Simulation summary

[PBEsol ΔSCF on r2SCAN+rVV10 geometries] bare Co(0001) slab, surface Co atom (bonded to 9 Co, and to Si of the adsorbate; level with the adsorbate-free surface's top heavy atom) beside the adsorbed product of the step SiCl4 → SiCl3* + Cl*, adsorbate coverage of 1.19 per nm² (remark: its lab check passed, but had no case like this; the product may have lower forms; about the mean of a spin-split line): Co 2p3/2 binding energy shift relative to the substrate peak = 0.01 eV
[HSE06 ΔSCF on r2SCAN+rVV10 geometries] bare monoclinic-phase HfO₂ (001) substrate, Co atom (bonded to 7 C, and to 2 Hf of the surface) of intact adsorbed CoCp(CO)2, adsorbate coverage of 0.95 per nm² (remark: not checked against measurements; the surface is metastable, as it has a lower form; a bond of the surface opens; less sure for a transition metal in a compound): shift in Co 2p3/2 binding energy relative to 7-fold C-coordinated Co in gaseous dicarbonyl(cyclopentadienyl)cobalt = -1.24 eV
[HSE06 ΔSCF on r2SCAN+rVV10 geometries] bare α-Al2O3(0001), Co atom (in C11H10Co2O5; bonded to 5 C and Co, and to Al of the surface) of the adsorbed product of the step CCTBA → CO* + C11H10Co2O5* (CCTBA dissociates at its Co-C bond), coverage 0.73 per nm² (remark: not checked against measurements; the product may have lower forms; less sure for a transition metal in a compound): core-level Co 2p3/2 binding-energy shift (relative to Co bonded to 5 C and Co in gaseous CCTBA) = -1.04 eV
[r2SCAN ΔSCF on r2SCAN+rVV10 geometries] clean CoSi₂(111) with the surface stacking sequence Si/Co/Si, surface Co atom (bonded to 6 Si, and to O and W of the adsorbate; 0.5 Å below the adsorbate-free surface's top heavy atom) beside reacted WOCl4 (split into Cl2OW (on Co and Si), Cl (on Si) and Cl (on Co and Si)), adsorbate coverage of 0.91 per nm² (remark: its lab check passed, but had no case like this; other products may be lower): Co 2p3/2 binding energy shift relative to the substrate peak = -0.20 eV, Co 2p3/2 initial-state shift vs. the substrate line = 0.11 eV, final-state contribution to the Co 2p3/2 core-level shift relative to the substrate peak = -0.31 eV